Simulation summary

With ωB97X-D3(BJ), we obtain for gaseous SbMe2(NHtBu)⁻ (doublet, anion of: (tert-butylamido)dimethylantimony) (remark: the ion is at best metastable) a net atomic charge of antimony in the Hirshfeld scheme of 0.00 e, a least positive Hirshfeld charge on one methyl ligand of -0.31 e, a highest signed partial charge on one Me ligand (Hirshfeld partitioning) of -0.21 e, a net Hirshfeld charge of the tert-butylamide ligand of -0.48 e, a Hirshfeld spin density on Sb of 0.56 and a lowest spin population on any one methyl ligand from Hirshfeld analysis of 0.03.